DFT results

[r2SCAN meta-GGA] Nb2ZrZnO8 in #3 (remark: signs depend on the cell's orientation): linear electro-optic coefficient r43 = -2.25 pm/V, linear electro-optic coefficient r63 = -2.22 pm/V, linear electro-optic coefficient r22 = 1.37 pm/V, linear electro-optic coefficient r61 = -1.33 pm/V, linear electro-optic coefficient r41 = 0.96 pm/V, linear electro-optic coefficient r12 = -0.37 pm/V
[r²SCAN and r²SCAN+rVV10] In2Te3 in #109 (remark: signs depend on the cell's orientation): linear electro-optic coefficient r33 = -2.44 pm/V, linear electro-optic coefficient r13 = 1.10 pm/V, linear electro-optic coefficient r51 = -0.41 pm/V
[r2SCAN meta-GGA] Ba4Ti11O26 in P1 (remark: signs depend on the cell's orientation): linear electro-optic coefficient r12 = 0.59 pm/V, linear electro-optic coefficient r41 = -0.41 pm/V, linear electro-optic coefficient r63 = -0.29 pm/V, linear electro-optic coefficient r43 = -0.20 pm/V, linear electro-optic coefficient r52 = 0.17 pm/V, linear electro-optic coefficient r62 = 0.04 pm/V
[r2SCAN meta-GGA] Cd5OS4 in #119 (remark: signs depend on the cell's orientation): linear electro-optic coefficient r13 = 1.33 pm/V, linear electro-optic coefficient r51 = 1.03 pm/V
[r2SCAN meta-GGA] Ag2SrGeSeS3 in #1 (remark: signs depend on the cell's orientation): linear electro-optic coefficient r43 = 3.64 pm/V, linear electro-optic coefficient r11 = -2.58 pm/V, linear electro-optic coefficient r53 = 2.57 pm/V, linear electro-optic coefficient r22 = -2.00 pm/V, linear electro-optic coefficient r21 = 1.77 pm/V, linear electro-optic coefficient r62 = 1.65 pm/V
[r2SCAN meta-GGA] hexagonal GaYO3 in #185 (remark: signs depend on the cell's orientation): linear electro-optic coefficient r33 = -0.61 pm/V, linear electro-optic coefficient r51 = 0.37 pm/V, linear electro-optic coefficient r13 = 0.23 pm/V
[r²SCAN and r²SCAN+rVV10] BeHg2Te3 in #36 (remark: signs depend on the cell's orientation): linear electro-optic coefficient r33 = -10.5 pm/V, linear electro-optic coefficient r13 = 5.73 pm/V, linear electro-optic coefficient r23 = 5.34 pm/V, linear electro-optic coefficient r51 = 4.51 pm/V, linear electro-optic coefficient r42 = 4.45 pm/V
[r2SCAN meta-GGA] Zn3CaO4 in #8 (remark: signs depend on the cell's orientation): linear electro-optic coefficient r13 = -1.26 pm/V, linear electro-optic coefficient r51 = -1.20 pm/V, linear electro-optic coefficient r33 = 1.00 pm/V, linear electro-optic coefficient r23 = -0.89 pm/V, linear electro-optic coefficient r62 = 0.81 pm/V, linear electro-optic coefficient r21 = 0.56 pm/V
[r2SCAN meta-GGA] RhSi3P3 in #4 (remark: signs depend on the cell's orientation): linear electro-optic coefficient r43 = 0.08 pm/V, linear electro-optic coefficient r61 = -0.03 pm/V
[r2SCAN meta-GGA] TaCsB2O6 in #31 (remark: signs depend on the cell's orientation): linear electro-optic coefficient r33 = -1.97 pm/V, linear electro-optic coefficient r13 = 1.19 pm/V, linear electro-optic coefficient r51 = -0.92 pm/V, linear electro-optic coefficient r42 = 0.61 pm/V, linear electro-optic coefficient r23 = 0.27 pm/V
[r²SCAN and r²SCAN+rVV10] Al2ZnTe2Se2 in #1 (remark: signs depend on the cell's orientation): linear electro-optic coefficient r32 = -0.45 pm/V, linear electro-optic coefficient r42 = 0.43 pm/V, linear electro-optic coefficient r11 = -0.43 pm/V, linear electro-optic coefficient r23 = 0.36 pm/V, linear electro-optic coefficient r51 = -0.32 pm/V, linear electro-optic coefficient r13 = -0.26 pm/V
[r2SCAN meta-GGA] ordered CuTe0.5S1.5 in #9 (remark: signs depend on the cell's orientation): linear electro-optic coefficient r53 = -1.89 pm/V, linear electro-optic coefficient r23 = 0.89 pm/V, linear electro-optic coefficient r13 = -0.48 pm/V, linear electro-optic coefficient r51 = -0.06 pm/V
[r2SCAN meta-GGA] Al2Mg2SrN4 in #8 (remark: signs depend on the cell's orientation): linear electro-optic coefficient r33 = 0.68 pm/V, linear electro-optic coefficient r13 = 0.56 pm/V, linear electro-optic coefficient r23 = 0.32 pm/V, linear electro-optic coefficient r42 = 0.07 pm/V
[r2SCAN meta-GGA] MgZn7O8 in P3m1 (remark: signs depend on the cell's orientation): linear electro-optic coefficient r33 = 3.71 pm/V, linear electro-optic coefficient r13 = -1.78 pm/V, linear electro-optic coefficient r51 = -1.50 pm/V, linear electro-optic coefficient r22 = 0.11 pm/V
[r²SCAN and r²SCAN+rVV10] AgTlTeO3 in #45 (remark: signs depend on the cell's orientation): linear electro-optic coefficient r13 = -1.87 pm/V, linear electro-optic coefficient r23 = -1.87 pm/V, linear electro-optic coefficient r42 = -1.79 pm/V, linear electro-optic coefficient r51 = -1.35 pm/V, linear electro-optic coefficient r33 = 0.93 pm/V
[r2SCAN meta-GGA] BaB2S4 in #9 (remark: signs depend on the cell's orientation): linear electro-optic coefficient r33 = -1.52 pm/V, linear electro-optic coefficient r31 = -1.05 pm/V, linear electro-optic coefficient r23 = 0.62 pm/V, linear electro-optic coefficient r42 = 0.19 pm/V